{"compound": "Sc2SiO2", "space_group": "I4/mmm", "method": "r2SCAN", "cell length a [Å]": 3.516, "cell length c [Å]": 12.69, "density [g cm⁻³]": 3.177, "mean nearest-neighbour (NN) spacing [Å]": 2.290, "average nearest-neighbor distance around Si (CN = 20) [Å]": 3.463}
{"compound": "Ge2 Hg1 O6 Zn1", "space_group": "#146", "method": "SevenNet-l3i5+D3(BJ) (machine-learned potential)", "G_Hill [GPa]": 83.53, "modulus of elasticity (Hill average) [GPa]": 217.8, "elastic constant C11 [GPa]": 341.8, "elastic constant C12 [GPa]": 154.1, "elastic constant C13 [GPa]": 105.7, "elastic constant C33 [GPa]": 270.9}
{"compound": "Ba4GeAs", "space_group": "P4/mmm", "method": "SCAN", "density of states within about 0.4 eV of the Fermi energy [states/eV per atom]": 0.525}
{"compound": "Ga1 Rh2 Zr1", "space_group": "#139", "method": "HSE06", "bulk modulus [GPa]": 201}